Simulation summary

crystal  space group  theory  calculated Eg [eV]
tetragonal sodium zirconium chloride  No. 87  HSE06  4.86